Simulation summary

triclinic CuWO4 (P-1); derived from Berry phases for the Born charges (r²SCAN+U); largest principal Born charge of W: 7.92 e
O7W2Y2 (I41/a); derived from Berry phases for the Born charges (r²SCAN+U); largest principal Born charge of W: 6.05 e